DFT results

orthorhombic NiGe [Pnma] | PET-OMAD-S (machine-learned potential) | wavenumber of the lowest-lying optical phonon at the Brillouin zone centre (negative if imaginary): 103.1 cm⁻¹
BaLaRuO4 [I4mm] | MACE-MPA-0 (machine-learned potential) | wavenumber of the lowest-lying optical phonon at the Brillouin zone centre (negative if imaginary): 21.95 cm⁻¹
LaCoPoO6 [P312, No. 149] | DFT (PBEsol) | wavenumber of the lowest-lying optical phonon at the Brillouin zone centre (negative if imaginary): 111.5 cm⁻¹
ZnSnBi2 [I-42d], +1.5% uniaxial strain along [001], other dimensions held | DFT (r2SCAN) | wavenumber of the lowest-lying optical phonon at the Brillouin zone centre (negative if imaginary): 32.34 cm⁻¹